Q: What does r2SCAN+rVV10 on rescaled rev-vdW-DF2 geometries give for one silicon atom incorporated on the aluminum sublattice in the outermost plane of the aluminum-terminated (100) face of NiAl (remark: the same calculation in rev-vdW-DF2 missed its lab check on pure metals; the clean slab may be magnetic)?
A: The substitution energy (Si taken from solid Si, Al returned to solid Al) is 0.36 eV.

Task: estimate the RPBE on rescaled rev-vdW-DF2 geometries result for substitutional Sn at the Ni site 3.3 Å below the Ni/Si-terminated NiSi(010) surface (axes b < a < c) (remark: the same calculation in rev-vdW-DF2 missed its lab check on pure metals; metastable, as a structure with a displaced host atom lies over 1 eV lower).
Answer: substitution energy (Sn taken from solid α-Sn, Ni returned to ferromagnetic solid Ni) 3.77 eV and segregation energy (from the like site 5.0 Å deep, negative if this site is favored) -0.15 eV

Q: What does RPBE on rescaled rev-vdW-DF2 geometries give for H-doped Cu(111) (one substitutional dopant, site 2.1 Å below the surface) (H sits at the side of the vacancy, whose formation is included) (remark: the same calculation in rev-vdW-DF2 missed its lab check on pure metals; metastable, as the impurity lies lower away from the site)?
A: The substitution energy (H taken from gaseous ½ H2, Cu returned to solid Cu) is 1.20 eV and the segregation energy (from the like site 4.1 Å deep, negative if this site is favored) is -0.09 eV.

Q: What does RPBE on rescaled rev-vdW-DF2 geometries give for substitutional O at a top-layer Si site of the Si-terminated tetragonal WSi2(112) surface (O relaxes off the site) (remark: the same calculation in rev-vdW-DF2 missed its lab check on pure metals)?
A: The substitution energy (O taken from gaseous H2O minus H2, Si returned to solid Si) is 0.18 eV and the segregation energy (from the like site 4.4 Å deep, negative if this site is favored) is -3.61 eV.

Task: estimate the RPBE on rescaled rev-vdW-DF2 geometries result for O substituting for one Nb atom at a depth of 3.3 Å in Si-terminated NbSi2(10-12) (O relaxes off the site) (remark: the same calculation in rev-vdW-DF2 missed its lab check on pure metals).
Answer: substitution energy (O taken from gaseous H2O minus H2, Nb returned to solid Nb) 4.10 eV and segregation energy (from the like site 4.1 Å deep, negative if this site is favored) -0.40 eV

Q: What does RPBE on rescaled rev-vdW-DF2 geometries give for Cl-substituted RuAl(110) (one Al replaced in the terminating Al/Ru plane) (Cl relaxes off the site) (remark: the same calculation in rev-vdW-DF2 missed its lab check on pure metals)?
A: The substitution energy (Cl taken from gaseous HCl minus ½ H2, Al returned to solid Al) is 1.78 eV and the segregation energy (from the like site 4.2 Å deep, negative if this site is favored) is -3.64 eV.

Q: What does RPBE on rescaled rev-vdW-DF2 geometries give for Ta in place of one Al atom 1.1 Å below the Al-terminated Al3Ta(110) surface (remark: the same calculation in rev-vdW-DF2 missed its lab check on pure metals)?
A: The substitution energy (Ta taken from solid Ta, Al returned to solid Al) is 0.80 eV and the segregation energy (from the like site 4.0 Å deep, negative if this site is favored) is -0.06 eV.

Q: What does BEEF-vdW on rescaled rev-vdW-DF2 geometries give for As in place of one Ru atom 3.9 Å below the stepped Ru(10-15) surface (remark: the same calculation in rev-vdW-DF2 missed its lab check on pure metals)?
A: The substitution energy (As taken from gaseous AsH3 minus 3/2 H2, Ru returned to solid Ru) is 0.04 eV.

Task: estimate the BEEF-vdW on rescaled rev-vdW-DF2 geometries result for N in place of one Co atom 4.0 Å below the ferromagnetic Co(0001) surface (N relaxes off the site) (remark: the same calculation in rev-vdW-DF2 missed its lab check on pure metals).
Answer: substitution energy (N taken from gaseous NH3 minus 3/2 H2, Co returned to ferromagnetic solid Co) 3.01 eV

Task: estimate the RPBE on rescaled rev-vdW-DF2 geometries result for a single Hf-for-Si substitution 0.6 Å under the mixed Co–Si termination of CoSi(100) (remark: the same calculation in rev-vdW-DF2 missed its lab check on pure metals; the clean slab may be magnetic).
Answer: substitution energy (Hf taken from solid Hf, Si returned to solid Si) 0.31 eV

Q: What does RPBE on rescaled rev-vdW-DF2 geometries give for a single W_Si defect 1.5 Å beneath the Si-terminated CoSi2(111) surface (remark: the same calculation in rev-vdW-DF2 missed its lab check on pure metals; the thin clean slab is slightly more stable with its upper planes slid)?
A: The substitution energy (W taken from solid W, Si returned to solid Si) is 0.97 eV and the segregation energy (from the like site 6.1 Å deep, negative if this site is favored) is 0.17 eV.

Task: estimate the r2SCAN+rVV10 on rescaled rev-vdW-DF2 geometries result for Ag-doped W(110) (one substitutional dopant, site 2.2 Å below the surface) (remark: the same calculation in rev-vdW-DF2 missed its lab check on pure metals).
Answer: substitution energy (Ag taken from solid Ag, W returned to solid W) 2.62 eV and segregation energy (from the like site 4.4 Å deep, negative if this site is favored) -0.01 eV